DFT results

## Ru-Rh-Al compound RuRh<sub>5</sub>Al<sub>6</sub> in Immm, no. 71
PET-OMat-S (machine-learned potential) results
frequency of the lowest Γ-point optical mode (negative values denote imaginary frequencies): 132.9 1/cm

## iridium palladium arsenide IrPd<sub>3</sub>As<sub>8</sub> in R-3, no. 148, Sb at the As position (Sb<sub>As</sub>) (next to 1 As and 3 Pd), 1 in 16
HISS results
D(E) averaged from about 0.4 eV below to about 0.4 eV above E<sub>F</sub>: 0.254 states/eV per atom

## TaTi3C4 in Cmmm, Mn substituting for Ti (site 1 of 2), 1 in 12
vdW-DF2 results
D(E) averaged from about 0.4 eV below to about 0.4 eV above E<sub>F</sub>: 0.268 states/eV per atom
electron spin polarization in an energy window around E<sub>F</sub>: -10.92 %
M<sub>tot</sub> per cell: 1.955 μB
largest local spin magnetic moment μ<sub>spin</sub>: 1.965 μB

## Ca-Hg-Sn compound CaHgSn, (10-10) film, about 8 Å thick, with Ag for the outermost Hg
r²SCAN results
work function φ: 4.38 eV

## InSbS4 in P2/m, sheet, 2 layers
HSE results
computed min. direct gap: 1.573 eV

## Nb-W-Mo compound NbW<sub>4</sub>Mo in Cmm2, no. 35, (100)-oriented surface, 9.5 Å film
r²SCAN results
D(E) averaged from about 0.2 eV below to about 0.2 eV above E<sub>F</sub>: 0.758 states/eV per atom

## Mg3Pd2AuGa3 in P-62m, Mn substituting for Mg, 1 in 9
GGA-PBEsol results
substitution energy E<sub>sub</sub>: 1.15 eV

## gadolinium vanadium oxide GdVO<sub>4</sub>, (100) film, about 7 Å thick, with S for the outermost O
HISS results
conduction band minimum below the vacuum level: 4.34 eV

## ZrNiAl-type AlPdGd(10-10) surface, 6.2 Å film
r²SCAN results
work function φ: 2.83 eV

## BaCa3Pd in P63/mmc, (10-10) surface, 7.0 Å film
GGA-PBEsol results
remark: doubtful
D(E) averaged from about 0.2 eV below to about 0.2 eV above E<sub>F</sub>: 0.865 states/eV per atom

## GaInNAs in P3m1, no. 156, Pb at the In position (Pb<sub>In</sub>), 1 in 9
r²SCAN results
substitution energy E<sub>sub</sub>: 1.33 eV

## Eu-Cd-Pb compound EuCdPb in P6<sub>3</sub>mc, no. 186, (11-20)-oriented surface, 5.0 Å film
HSE results
remark: doubtful
conduction band minimum below the vacuum level: 3.25 eV